Crystal & Case & Method & Remark & Result \\
\hline
clean (010)-oriented NiSi surface (Pnma convention, b shorter than a and c) & F atom (in F3S; bonded to S; one of 3 alike) of reacted SF6 (split into F3S (on Ni) and 3 × F (on Si)), coverage 0.89 per nm² & r2SCAN ΔSCF on r2SCAN+rVV10 geometries & its lab check passed, but had no case like this; the thin slab distorts; the surface is metastable, as it has a lower form; other products may be lower & F 1s XPS peak position on a Fermi-referenced binding-energy scale calibrated with one measured line 686.48 eV \\
pristine monoclinic HfO$_{2}$(-111) & F atom (bonded to 2 Hf of the surface) of reacted F2 (split into 2 × F (on Hf)), coverage 0.76 per nm² & r2SCAN ΔSCF on r2SCAN+rVV10 geometries & its lab check passed, but had no case like this; other products may be lower & F 1s XPS peak position on a binding-energy scale zeroed at the adsorbate-free surface's vacuum level and calibrated with one measured line 689.88 eV \\
bare AlN(10-10) & F atom (bonded to Si, and to Al of the surface; one of 2 alike) of intact adsorbed SiF4, coverage 1.08 per nm² & PBEsol ΔSCF on r2SCAN+rVV10 geometries & its lab check passed, but had no case like this; at best metastable, as a reacted form is lower; less sure, as electrons probably drifted into a level that the hole pulls down & F 1s XPS peak position on a binding-energy scale zeroed at the adsorbate-free surface's vacuum level and calibrated with one measured line 694.33 eV \\
α-cristobalite SiO2(101) with 4.9 single silanols per nm² & F atom (in F4HOW; bonded to W; one of 4 alike) of the adsorbed product of the step O-WF5* + H2O → O-WF4(OH)* + HF (earlier: WF6 binds at O-H and loses F as HF), coverage 0.61 per nm² & PBEsol ΔSCF on r2SCAN+rVV10 geometries & its lab check passed, but had no case like this; the product may have lower forms; less sure, as electrons probably drifted into a level that the hole pulls down & F 1s XPS peak position on a binding-energy scale zeroed at the adsorbate-free surface's vacuum level and calibrated with one measured line 691.26 eV \\
amorphous Al$_{2}$O$_{3}$ with 7.2 F atoms/nm² & surface F atom (bonded to 2 Al; 0.2 Å above the adsorbate-free surface's top heavy atom) beside intact adsorbed SiF4, coverage 0.90 per nm² & HSE06 ΔSCF on r2SCAN+rVV10 geometries & its lab check passed, but had no case like this; one small patch, and a learned potential made the glass; the surface is metastable, as it has a lower form; at best metastable, as a reacted form is lower; a bond of the surface opens & F 1s XPS peak position on a binding-energy scale zeroed at the adsorbate-free surface's vacuum level and calibrated with one measured line 692.93 eV \\
adsorbate-free Ru(0001) & F atom (in F5Mo; bonded to Mo, and to Ru of the surface; F-Mo 2.11 Å, F-surface Ru 2.16 Å; one of 2 alike) of the adsorbed product of the step MoF6 → MoF5* + F*, coverage 0.99 per nm² & PBEsol ΔSCF on r2SCAN+rVV10 geometries & its lab check passed, but had no case like this; the product may have lower forms & F 1s XPS peak position on a Fermi-referenced binding-energy scale calibrated with one measured line 683.45 eV \\
clean (001) face of TiSi$_{2}$ in the C54 structure & F atom (bonded to Si and Ti of the surface) of reacted WF6 (split into F4W (on Si and Ti), F (on Si and Ti) and F (on Ti)), coverage 0.64 per nm² & PBEsol ΔSCF on r2SCAN+rVV10 geometries & its lab check passed, but had no case like this; the thin slab distorts; the surface is metastable, as it has a lower form; other products may be lower & F 1s XPS peak position on a Fermi-referenced binding-energy scale calibrated with one measured line 685.82 eV \\
bare cubic TaN(100), distorted & F atom (bonded to Ta of the surface; one of 3 alike) of reacted ClF3 (split into Cl (on Ta) and 3 × F (on Ta)), coverage 0.65 per nm² & r2SCAN ΔSCF on r2SCAN+rVV10 geometries & its lab check passed, but had no case like this; the thin slab distorts; the surface is metastable, as it has a lower form; the slab is probably too thin, so it may be 0.4 eV off; other products may be lower & F 1s XPS peak position on a Fermi-referenced binding-energy scale calibrated with one measured line 684.25 eV \\
fluorinated MgO(111), with 13.1 bridging F per nm² & surface F atom (bonded to 3 Mg, and to Al of the adsorbate; 0.2 Å above the adsorbate-free surface's top heavy atom) beside intact adsorbed AlCl3, coverage 1.09 per nm² & HSE06 ΔSCF on r2SCAN+rVV10 geometries & its lab check passed, but had no case like this & F 1s XPS peak position on a binding-energy scale zeroed at the adsorbate-free surface's vacuum level and calibrated with one measured line 692.98 eV \\
TiN(111), with a full layer of F in the places of the next N & surface F atom (bonded to 3 Ti; level with the surface's top heavy atom; one of 12 alike) & r2SCAN ΔSCF on r2SCAN+rVV10 geometries & its lab check passed, but had no case like this; an idealized termination & F 1s XPS peak position on a Fermi-referenced binding-energy scale calibrated with one measured line 686.03 eV \\
Ir(111), with a quarter layer of O in fcc hollows (2×2) & F atom (bonded to Mo; one of 4 alike) of intact adsorbed MoF6, coverage 0.98 per nm² & RPBE ΔSCF on r2SCAN+rVV10 geometries & its lab check passed, but had no case like this; partly dissociated, with a bond stretched by over 18%; a bond of the surface opens & F 1s XPS peak position on a Fermi-referenced binding-energy scale calibrated with one measured line 682.99 eV \\
bare CoSi2(111), ending in a Si-Co-Si trilayer & F atom (bonded to C; one of 6 alike) of intact adsorbed hexafluoroacetylacetone (enol), coverage 0.91 per nm² & RPBE ΔSCF on r2SCAN+rVV10 geometries & its lab check passed, but had no case like this & F 1s XPS peak position on a Fermi-referenced binding-energy scale calibrated with one measured line 687.06 eV \\
bare RuAl(110) surface & F atom (bonded to C; one of 2 alike) of intact adsorbed CF3, coverage 1.00 per nm² & r2SCAN ΔSCF on r2SCAN+rVV10 geometries & its lab check passed, but had no case like this; at best metastable, as a reacted form is lower & F 1s XPS peak position on a Fermi-referenced binding-energy scale calibrated with one measured line 686.05 eV \\
bare Mo(110) & F atom (bonded to Mo, and to Mo of the surface; F-Mo 2.14 Å, F-surface Mo 2.03 Å; one of 2 alike) of intact adsorbed MoF6, coverage 0.89 per nm² & r2SCAN ΔSCF on r2SCAN+rVV10 geometries & its lab check passed, but had no case like this; at best metastable, as a reacted form is lower & F 1s XPS peak position on a Fermi-referenced binding-energy scale calibrated with one measured line 684.29 eV \\
β-Si3N4(0001) with 6.0 F and 6.0 NH per nm² & surface F atom (bonded to Si, and to Al of the adsorbate; 0.1 Å below the adsorbate-free surface's top heavy atom) beside reacted AlMe2(OiPr) (split into C4H10AlFO (with F from the slab, on F) and CH3 (on Si)), coverage 0.67 per nm² & r2SCAN ΔSCF on r2SCAN+rVV10 geometries & its lab check passed, but had no case like this; other products may be lower & F 1s XPS peak position on a binding-energy scale zeroed at the adsorbate-free surface's vacuum level and calibrated with one measured line 693.22 eV \\
bare Ge(100) p(2×2) surface with tilted dimers & F atom (in F2N; bonded to N; one of 2 alike) of reacted NF3 (split into F2N (on Ge) and F (on Ge)), coverage 0.78 per nm² & r2SCAN ΔSCF on r2SCAN+rVV10 geometries & other products may be lower; less sure, as electrons probably drifted into a level that the hole pulls down & F 1s XPS peak position on a binding-energy scale zeroed at the adsorbate-free surface's vacuum level and calibrated with one measured line 690.33 eV \\